copper (100) (clean starting surface, added chlorine coverage 7.9 nm⁻²), recoil ejection of Cu from the surface, Cu kicked along the outward surface normal with 6.237 eV, bonded by 8 Cu-Cu and 2 Cu-Cl bonds, 1.66 Å beneath the topmost atom, 1.01 nm² supercell, T = 0 K, single trajectory by r2SCAN molecular dynamics -> emission angle θ with respect to the surface normal as the CuCl$_{2}$ comes clear 4 deg, parallel kinetic energy E$_{∥}$ of CuCl$_{2}$ on clearing the surface 0.00 eV, internal kinetic energy of CuCl$_{2}$ at the moment of escape 1.11 eV, E$_{k}$(slab) when the CuCl$_{2}$ gets clear of the surface 0.17 eV, maximum displacement magnitude among slab atoms when the CuCl$_{2}$ has just cleared the surface 0.39 angstrom
α-cristobalite SiO$_{2}$ (101) face, 4.9 single silanols per square nanometre, after adding 2.5 HCl units per square nanometre, recoil ejection of H3O from the surface, single trajectory, 1.678 eV kick to the whole H$_{3}$O along the outward normal, not covalently bound, O 0.99 Å below the topmost atom, 1.63 nm² surface cell at 0 K by r2SCAN molecular dynamics (remark: may be off, as the trajectory didn't conserve energy well) -> emission angle θ with respect to the surface normal as the OH$_{2}$(ClH) comes clear 29 deg, parallel kinetic energy E$_{∥}$ of OH$_{2}$(ClH) on clearing the surface 0.08 eV, internal kinetic energy of OH$_{2}$(ClH) at the moment of escape 0.33 eV, E$_{k}$(slab) when the OH$_{2}$(ClH) gets clear of the surface 0.09 eV, maximum displacement magnitude among slab atoms when the OH$_{2}$(ClH) has just cleared the surface 0.70 angstrom
amorphous HfO$_{2}$ with 6.7 OH per nm², then with OH replaced by Br at 6.7 per nm², recoil ejection of HfBr3 from the surface, HfBr$_{3}$ (bridging ligands included) given a 10.58 eV kick normal to and out of the surface, 2 Hf-O and 1 Br-Hf bonds to the surface, Hf lying 2.07 Å below the top atom, 1.19 nm² lateral cell, 0 K, one MD run by r2SCAN molecular dynamics (remark: a learned potential made the glass) -> emission angle θ with respect to the surface normal as the HfBr$_{3}$O comes clear 14 deg, parallel kinetic energy E$_{∥}$ of HfBr$_{3}$O on clearing the surface 0.15 eV, internal kinetic energy of HfBr$_{3}$O at the moment of escape 0.28 eV, E$_{k}$(slab) when the HfBr$_{3}$O gets clear of the surface 1.44 eV, maximum displacement magnitude among slab atoms when the HfBr$_{3}$O has just cleared the surface 0.81 angstrom
Si0.5Ge0.5(100)-(2×1), with one H on each dimer atom, then modified (added O: 13.1 per nm²), recoil ejection of SiO2(OH)2 from the surface, kick along the outward normal to the group SiO2(OH)2 as a whole with ligands that it shared with its neighbours, which has 1 O-Ge and 1 O-Si bonds to the surface and whose Si lies 1.80 Å below the highest atom, 1.22 nm² cell at 0 K, one trajectory after a recoil of 12.43 eV by r2SCAN molecular dynamics (remark: may be off, as the trajectory didn't conserve energy well) -> emission angle θ with respect to the surface normal as the SiO(OH)$_{2}$ comes clear 33 deg, parallel kinetic energy E$_{∥}$ of SiO(OH)$_{2}$ on clearing the surface 0.11 eV, internal kinetic energy of SiO(OH)$_{2}$ at the moment of escape 1.13 eV, E$_{k}$(slab) when the SiO(OH)$_{2}$ gets clear of the surface 3.01 eV, maximum displacement magnitude among slab atoms when the SiO(OH)$_{2}$ has just cleared the surface 2.18 angstrom
($\bar{1}$11) facet of monoclinic ZrO$_{2}$, bare before replacement of O by 2 F at 3.0 nm⁻², recoil ejection of Zr from the surface, outward kick perpendicular to the surface on the Zr atom (4 Zr-O plus 3 Zr-F surface bonds, 1.76 Å below the top atom), 1.33 nm² supercell at 0 K, one trajectory after 20.15 eV recoil by r2SCAN molecular dynamics -> emission angle θ with respect to the surface normal as the ZrF$_{2}$O comes clear 59 deg, parallel kinetic energy E$_{∥}$ of ZrF$_{2}$O on clearing the surface 1.49 eV, internal kinetic energy of ZrF$_{2}$O at the moment of escape 2.49 eV, E$_{k}$(slab) when the ZrF$_{2}$O gets clear of the surface 3.48 eV, maximum displacement magnitude among slab atoms when the ZrF$_{2}$O has just cleared the surface 1.71 angstrom